Computed values

β-Si3N4(0001) with 6.0 NH2/nm² and 6.0 NH/nm², band of the Si-N stretch of NH2 bonded to Si (mixed with the motion of the slab's own bonds; 2 modes per cell) at the reacting site after the step N-H* + RuCp2 → N-Ru(C5H5)* + CpH, computational cell 1.5 nm² in area | r2SCAN+rVV10 (remark: the product may have lower forms) | mean length of the stretching bonds: 1.715 Å | Cartesian force constant between the bond's two atoms (along the bond): 21.4 eV/Å² | share of the named motion in the band: 68 %
α-cristobalite SiO2(101) with a single-silanol density of 4.9 nm⁻², band of the symmetric Mo-Cl stretch of Cl bonded to Mo (mixed with the skeletal bend at Mo bonded to two Cl, N and two O; one mode per cell) at the reacting site after the step O-MoOCl3* + NH3 → O-MoOCl2(NH2)* + HCl (earlier: MoOCl4 binds at O-H and loses Cl as HCl), computational cell 1.6 nm² in area | PBEsol (remark: the product may have lower forms) | mean length of the stretching bonds: 2.381 Å
otherwise hydrogen-terminated Si(111) surface, band of the Si-H stretch of SiH bonded to three Si (one mode per cell) at the reacting site after the step Si2H6(g) → Si2H5* + H* (at two neighbouring top atoms (bare Si and bare Si)), computational cell 1.2 nm² in area | PBEsol (remark: the product may have lower forms) | mean length of the stretching bonds: 1.509 Å
OH-terminated amorphous InGaZnO4 (6.9 OH nm⁻²), band of the C-C stretch of CH3 bonded to C (one mode per cell) at the reacting site before the step O-H* + O-ZnEt* → (O)2Zn* + C2H6 (earlier: ZnEt2 binds at O-H and loses Et as C2H6), computational cell 1.2 nm² in area | r2SCAN+rVV10 (remark: one small patch, and a learned potential made the glass) | mean length of the stretching bonds: 1.531 Å | Cartesian force constant between the bond's two atoms (along the bond): 17.9 eV/Å² | share of the named motion in the band: 71 %